Calculated properties

| Compound | Space group | Case | Theory | Remark | Result | experimental value |
|---|---|---|---|---|---|---|
| Hf6FeSe2 | P31m | neutral missing selenium atom (v_{Se}), relative to the pure elements, supercell of 27 atoms | DFT-r2SCAN | - | formation energy 4.25 eV | - |
| Al2O3 | C2/c | (010) surface, 11.5 Å film | rigid-ion Morse (force field) | - | surface energy 2.32 J/m² | Al2O3 (phase not stated): mean surface energy = 0.905 J/m² (face) |
| ilmenite cadmium metastannate | - | neutral tin on the cadmium site (Sn_{Cd}), relative to the pure elements, supercell of 40 atoms | PET-MAD-S 1.6 (machine-learned potential) | - | formation energy 0.78 eV | - |
| Rb4IrO4 | C2/m | (010) surface, 6.5 Å film | DFT-HSE06 | doubtful: two programs disagree under PBEsol | net magnetic moment 0.33 μB per atom | - |
| ZrRhCuSi2 | I-4m2 | (100) face, t_film = 7.5 Å | DFT (LDA) | doubtful: it includes the strain energy of another functional's geometry | surface energy 2.40 J/m² | - |
| Sn2Pt2SSe7 | P1 | neutral Pt vacancy (next to 6 Se), 36-atom cell, from the pure elements | PET-OMAD-S (machine-learned potential) | doubtful: it includes the strain energy of another functional's geometry | formation energy 3.13 eV | - |
| Cd2Hg2SeTe3 | Pmm2 | substitutional copper impurity at the mercury site (Cu_{Hg}), site fraction 1/8 | PET-OMat-S+D3(BJ) (machine-learned potential) | - | substitution energy 0.38 eV | - |
| Ti2NbGe6 | C222 | (001) face, t_film = 13.5 Å | DFT-HSE06 | - | density of states within about 0.2 eV of the Fermi level 0.482 states/eV per atom | - |
| D022 NbPd3 | I4/mmm | substitutional germanium impurity at the palladium site (Ge_{Pd}) (site 1 of 2), doped with 16.7% germanium | DFT (LDA) | - | density of states within about 0.4 eV of the Fermi level 0.627 states/eV per atom | - |
| RhPt3Zn4 | P4/mmm | - | SevenNet-0 (machine-learned potential) | - | bulk modulus 163 GPa | - |
| SrScPO | Pmc21 | neutral O vacancy, 32-atom cell | DFT-r2SCAN | - | largest shift of a host atom 0.121 Å | - |
| Ba4Si3GeN8 | P-4 | - | r2SCAN50 | - | onset of strong absorption (10 per μm) 6.705 eV; reflectance at 589 nm 11.97 %; refractive index at 589 nm 2.058; extinction coefficient at 589 nm 0.000; refractive index at 193 nm 2.565; extinction coefficient at 193 nm 0.002 | - |